First-principles data

Crystal; Symmetry; Functional; Result
Ti6Sn2S; P-62m; r²SCAN; "L* value 76; CIELAB a* 6; CIELAB b* 0.00; C*ab 6"
monoclinic C₁₆H₁₀; P2₁/c; r2SCAN+rVV10 shifted to the HSE06 gap; "photon energy hν at the 1 per micron onset of direct absorption 2.99 eV; calculated absorption onset relative to the band gap 0.03 eV; photon energy hν at the 10 per micron onset of direct absorption 3.05 eV; coefficient of direct absorption for 589 nm light 0.00 per μm; ideal PCE at 0.5 μm absorber thickness (direct transitions only) 4.6 %"